Crystal	Symmetry	Functional	Result
BaCaAgZn	Amm2	r²SCAN	mean Bader basin volume (Ba) 33.2 Å³; mean Bader basin volume (Ca) 19.6 Å³; mean Bader basin volume (Ag) 40.5 Å³; mean Bader basin volume (Zn) 34.4 Å³
TlMn2InBr8	C2/m	r2SCAN+U+rVV10	nearest neighbours (Mn–Br) 2.43 Å; nearest neighbours (In–Br) 2.65 Å; nearest neighbours (Tl–Br) 3.36 Å
Bi3InSe6	Cmc2_1	r2SCAN+rVV10 shifted to the HSE06 gap	refractive index at long wavelengths 3.76; electronic permittivity 14.1; refractive index at 589 nm 5.10; birefringence at long wavelengths 0.199; birefringence at 589 nm 0.639; onset of direct absorption at 1 per μm 1.64 eV
W2TeSe3	Pm	r2SCAN+rVV10	states at the Fermi level per eV per atom of its element (W 5d) 0.11; states at the Fermi level per eV per atom of its element (Te 5s) 0.001; states at the Fermi level per eV per atom of its element (Te 5p) 0.060; states at the Fermi level per eV per atom of its element (Se 4p) 0.060
MgTiCu4Ga2	P4/mmm	r²SCAN	elastic constant (C11) 230 GPa; elastic constant (C12) 29.6 GPa; elastic constant (C13) 111 GPa; elastic constant (C33) 154 GPa; elastic constant (C44) 76.9 GPa; elastic constant (C66) 14.8 GPa
NaFeAmWO6	P2_1	r2SCAN+U	mean Bader charge (Na) 0.89 e; mean Bader charge (Fe) 1.52 e; mean Bader charge (Am) 2.12 e; mean Bader charge (W) 3.14 e; mean Bader charge (O) -1.28 e
Mg3ZrPd12	P4/mmm	r²SCAN	field gradient Vzz (Zr) -0.61 ×10²¹ V/m²; field gradient's asymmetry (Zr) 0.00; quadrupole coupling size (Zr) 2.58 MHz; highest NQR line (Zr) 0.775 MHz
Ca3Pd2Zn2As4	P-3m1	r²SCAN	volume 21 Å³ per atom
Dy2Zn(SO4)2(TeO3)2	P-1	r²SCAN	formation energy -2.1 eV per atom
Ta12Sn3As	Pmmm	r²SCAN	volume 18 Å³ per atom
KCuGa2Cl8	P-3	r2SCAN+rVV10	volume 24 Å³ per atom
Y4N2S3	C2/m	r2SCAN shifted to the HSE06 gap	refractive index at long wavelengths 2.38; electronic permittivity 5.64; refractive index at 589 nm 2.50; birefringence at long wavelengths 0.037; birefringence at 589 nm 0.047; onset of direct absorption at 1 per μm 3.28 eV